Simulation summary

When the reaction Si-O + HF → Si-F + H-O of one molecule with one Si-O bond in Hf2Si2O5N2 glass (mean over 2 typical bonds) is calculated with rev-vdW-DF2 on r²SCAN+rVV10 geometries (remark: barely checked against measurements; a learned potential made the glass; probably about 0.2 eV too low, to judge by coupled cluster on molecules; the search is unsure in glasses with a metal; many such bonds gave no path; the molecule may have easier ways to react; at some sites the attacked bond doesn't fully break; at some sites a higher saddle may lie on the way; at some sites it includes the molecule's move from another atom, where it may react more easily), the activation barrier (from the molecule's lowest state beside the bond) is 1.19 eV.